Simulation summary

When the neutral indium vacancy in In₂GaAl₄P₇ (Imm2) (cell size N_atoms = 28) is calculated with TM (remark: doubtful: the moment doesn't fit the electron count, so bands are partly filled on this k-mesh), the total magnetic moment per cell is 1.122 μB and the maximum spin magnetic moment on a single atom is 0.294 μB.
We ran MS0 on a neutral lead-on-thallium antisite defect in Tl₂PbHfSe₄ (C2/c) (cell size N_atoms = 32) (remark: doubtful: the moment doesn't fit the electron count, so bands are partly filled on this k-mesh) and found that its total magnetic moment per cell is 0.751 μB and its maximum spin magnetic moment on a single atom is 0.147 μB.
We ran r²SCAN+D3(BJ) on a substitutional bismuth impurity at the selenium site (next to 3 Zr) in HfZrS₂Se₂ (P2/m) (1 out of 8) (remark: doubtful) and found that its total magnetic moment per cell is 0.111 μB and its maximum spin magnetic moment on a single atom is 0.043 μB.
We ran rVV10 on a neutral tungsten-on-selenium antisite defect (site 1 of 3) in WMo₃Se₆Te₂ (Imm2) (cell size N_atoms = 24) (remark: doubtful: it relaxed to a cell whose proportions differ from the given one's by over 8%) and found that its total magnetic moment per cell is 0.167 μB and its maximum spin magnetic moment on a single atom is 0.069 μB.
When the neutral germanium vacancy (site 7 of 10) in Ge₅Si₂ (Cm) (cell size N_atoms = 42) is calculated with DD-r²SCANH (remark: doubtful), the total magnetic moment per cell is 2 μB.
When a substitutional phosphorus impurity at the tellurium site (next to 1 Cd and 3 Zn) in Cd₂Zn₂S₃Te (P3m1) (1 out of 6) is calculated with r²SCAN+D4 (remark: doubtful), the total magnetic moment per cell is 0.328 μB and the maximum spin magnetic moment on a single atom is 0.070 μB.
We ran r²SCAN+rVV10 on a neutral scandium-on-iron antisite defect (site 1 of 2) in LaScFe₂O₆ (R3) (cell size N_atoms = 40) and found that its total magnetic moment per cell is 35 μB and its maximum spin magnetic moment on a single atom is 4.016 μB.
When a neutral Al vacancy (site 3 of 3) in InAl3P3As (Pmm2) (32-atom cell) is calculated with PBEsol+D3(BJ) (remark: doubtful: the moment doesn't fit the electron count, so bands are partly filled on this k-mesh), the total magnetic moment per cell is 1.37 μB and the maximum spin magnetic moment on a single atom is 0.432 μB.